DFT results

Compound & Symmetry & System & Functional & Remark & Result \\
\hline
In-Ga-Zn oxide (amorphous, 1:3:2 metal atomic ratio) & - & O atom (bonded to 2 Ga and 1 Zn; 2.81 Å from the defect) at an O vacancy holding one H (charge -1; as H on metal; the missing O was bonded to 2 Ga and 1 Zn; nearest metals Zn at 1.2 Å, Ga at 1.8 Å, Ga at 2.2 Å, Zn at 3.1 Å and Zn at 3.6 Å) & r²SCAN & not checked against measurements; a learned potential made the glass; metals trap two of the electrons, and in HSE06 such forms are almost never as stable as charge +1; includes a lasting rearrangement of the glass; without the cell's charged background, about 0.2 eV higher per unit of positive charge; with the core hole its sign may differ & O 1s binding energy shift in the initial-state approximation, relative to the O mean in the pristine film -0.35 eV; initial-state O 1s core-level binding energy shift relative to the same atom in the defect-free structure 0.20 eV \\
addition of H$_2$O to aqueous [Si(C$_2$H$_4$NO$_2$)(OH)$_3$] with loss of H⁺ to form [Si(C$_2$H$_4$NO$_2$)(OH)$_4$]⁻ & - & ligand, in any protonation state: glycinate & ωB97M-V/C-PCM//B3LYP-D4 with no outer waters and a literature proton hydration energy & the same calculation in ωB97M-V/SMD missed its lab check & pKa value at 25 °C 9.7 \\
slab model of the orthorhombic Pca21 ZrO$_2$ (111) surface (free-standing, 2 cation layers) & - & polarization along c, H$_2$O adsorbed on both sides, 4 per side per 46 Å² surface cell & LDA on r2SCAN+rVV10 geometries & not checked against measurements; some molecules are loosely bound and turn easily; sensitive to the arrangement of H & vacuum level step across the film (positive-polarization side minus negative-polarization side) -0.22 eV \\
amorphous-phase SiO$_2$ & - & reaction Si-O + HF → Si-F + H-O of one molecule with one Si-O bond, one representative site, d(Si–O) = 1.63 Å, ∠Si–O–Si = 126°, attacked Si bound to 4 O, leaving O to 2 Si & transition-state theory on r2SCAN+rVV10 & not checked against measurements; a learned potential made the glass; the highest of 2 saddles; no tunnelling or back reaction & log10 of the frequency factor in s⁻¹ at 25 °C, zero-point term included 12.9; lg k at 400 °C (rate constant k in s⁻¹, reactant molecule already beside the bond) 1.6; log10 of the number of reactions per bond per second at 400 °C when equilibrated with the gas at 1 bar -1.8; log10 of the frequency factor in s⁻¹ at 400 °C, zero-point term included 12.2; lg k at 900 °C (rate constant k in s⁻¹, reactant molecule already beside the bond) 5.9; log10 of the number of reactions per bond per second at 900 °C when equilibrated with the gas at 1 bar 1.3 \\
one Sb atom on free-standing monolayer 1T-HfSe2 with two Se vacancies, one in each face and as close as they can be & - & where it lands & r2SCAN+rVV10 & the spin state depends on the k-mesh & Hirshfeld-partitioned spin magnetization on Sb 0.00 μ_B; net magnetic moment (spin) 1 μ_B \\
Al & Fm$\bar{3}$m & free-standing 1.03 nm diameter [100] nanowire, 21-atom repeat unit, axial transport at 300 K & RPBE on rescaled r2SCAN geometries & not checked against measurements & conductance in the ballistic limit 16.0 G₀; ballistic conductance per unit area 1.43 ×10¹⁵ S/m²; Sharvin conductance per unit area relative to the bulk value 0.938; σ/σ$_{bulk}$ (same constant τ) 0.684 \\
AlN & P6$_3$mc & ordered alloy with B on 1 of 2 Al sites, hexagonal wurtzite, P3m1-symmetric AlBN$_2$ cell with no net charge, containing pure B (0001) atomic layers, stretched along [0001], free of lateral and shear stress & r²SCAN & - & tensile Cauchy stress σ at a strain of 15% 57.1 GPa; tensile Cauchy stress σ at a strain of 16.2% 56.1 GPa; tensile Cauchy stress σ at a strain of 17.5% 53.9 GPa \\
missing O atom with N added, near the boundary of amorphous SiO$_2$ on amorphous InGaZnO$_4$ (model 2) & - & 1.2 angstroms inside the InGaZnO$_4$ (amorphous) from interface 1 & HSE & one site in one model; the defect moves or rebonds away from this site; a nearby site is lower; a lower structure may be missing; not checked against measurements & detachment energy of nitrogen as a free atom, with the charge state staying at +2 1.53 eV; nitrogen binding energy (positive when bound, relative to the free atom) for a midgap Fermi level in amorphous InGaZnO$_4$ 1.86 eV; E$_b$(N) at E$_F$ = E$_C$ of a-InGaZnO$_4$ (vs. free N atom, E$_b$ > 0 means bound) 3.75 eV \\